Computed values

| formula | symmetry | method | result | experimental value |
|---|---|---|---|---|
| AgTaS3 | P31 | r2SCAN | theoretical least direct gap 1.30 eV | - |
| LiCoBr2Cl | P-1 | r2SCAN+U | theoretical least direct gap 2.82 eV | - |
| ZnNi2GeO5 | C2/m | r2SCAN+U | theoretical least direct gap 2.33 eV | - |
| BiGaO3 | P21/m | HSE06 | theoretical least direct gap 4.10 eV | - |
| MnInAsO5 | P4/nmm | r2SCAN+U+rVV10 | theoretical least direct gap 1.88 eV | - |
| Bi2CuAlS5 | Pmm2 | r2SCAN+rVV10 | theoretical least direct gap 0.48 eV | - |
| Zn2InCrS5 | Cm | r2SCAN+rVV10 | theoretical least direct gap 0.92 eV | - |
| CuHfVO5 | P-1 | r2SCAN | theoretical least direct gap 1.39 eV | - |
| Zn2ScAlS5 | R3m | HSE06 | theoretical least direct gap 3.11 eV | - |
| KNa2NiO2 | I4/mmm | HSE06 | theoretical least direct gap 3.01 eV | - |
| ZnMoN2 | P63mc | HSE06 | theoretical least direct gap 2.11 eV | - |
| Zr5P10O28F14 | C2/m | HSE06 | theoretical least direct gap 6.09 eV | - |
| Sr2FeAuS4 | Pmc21 | r2SCAN | theoretical least direct gap 0.81 eV | - |
| Mn2ThO6 | P-31m | r2SCAN+U | theoretical least direct gap 2.83 eV | - |
| HgCd3Te4 | I-42m | r2SCAN+rVV10 | theoretical least direct gap 0.73 eV | Cd0.75Hg0.25Te (alloy, F-43m): optical gap 1.03 eV (film, electrodeposited, annealed at 300 C, optical absorption) |
| NbTeF2 | Cmcm | r2SCAN+rVV10 | theoretical least direct gap 0.79 eV | - |
| CaCu3GeTc3O12 | R-3 | r2SCAN+U | theoretical least direct gap 1.01 eV | - |
| CrTcO4 | I41md | HSE06 | theoretical least direct gap 0.72 eV | - |
| PdF4 | C2 | r2SCAN+rVV10 | theoretical least direct gap 1.21 eV | - |
| magnesium phosphide | P-3m1 | r2SCAN+rVV10 | theoretical least direct gap 2.54 eV | Mg3P2 (Ia-3): band gap 1.6 eV (approximate value) |
| Na4MoSe5 | P1 | r2SCAN | theoretical least direct gap 0.58 eV | - |
| Rb3AsTeS3 | Pnma | HSE06 | theoretical least direct gap 2.72 eV; density 3.15 g/cm³; energy above competing phases 16 meV/atom | - |
| MgRu2O5 | Cm | r2SCAN | theoretical least direct gap 0.30 eV | - |
| BaSrZrO4 | Cmme | r2SCAN | theoretical least direct gap 3.78 eV | - |